compound  space group  system  theory  remark  result
ordered Rb0.6Na0.4Br  I4/mmm  +3% biaxial strain in the (001) plane  DFT-PBE  -  perpendicular strain ε⊥ along the (001) normal -1.027 %
V2Mn2Fe11Ge5  R-3m  -  DFT-PBE  -  maximum site-projected spin moment 2.730 Bohr magnetons
ordered MoSe0.25S1.75  Cm  +2.25% biaxial strain in the (001) plane  GFN1-xTB (tight binding)  doubtful: it relaxed to a cell whose proportions differ from the given one's by over 8%  hole effective mass mh* harmonically averaged over directions 1.013 m₀; energy difference ΔE with respect to the unstrained lattice 3.132 meV per atom; average in-plane stress (σxx + σyy)/2 (tensile > 0) 1.136 GPa
GeHf2N4  R3m  -  DFT (LDA)  -  heat of formation -1.27 eV per atom